Calculated properties

r²SCAN predicts that TiVO4 (Pc) (under biaxial strain of +3% in the (010) plane) has a net moment of 0.2 μB per atom. GGA-PBEsol gives TlGaPAs (P3m1) (+1% strain applied along the [0001] axis) an energy relative to the unstrained cell of 0.831 meV/atom and a uniaxial stress, positive in tension of 1.140 GPa. MEAM (force field) predicts that B2 CoFe (Pm-3m) (-2% uniaxial strain along [110]) (remark: without LO-TO splitting) has a top optical phonon of 294 cm⁻¹. GGA-PBEsol predicts that LiZnPS4 (I-4) (-1.5% biaxial strain in the (001) plane) has a static permittivity of 8.